DFT results

With RPBE//rev-vdW-DF2, we obtain for BH$_3$ on the (0001) face of ruthenium precovered by N,N′-dimethylacetamidinate at 3.1 per nm² (1.59 nm² cell, Me-amd: N,N'-dimethylacetamidinate) (remark: the same calculation in rev-vdW-DF2 missed its lab check on clean surfaces) an adsorption energy (negative if bound) of -1.75 eV.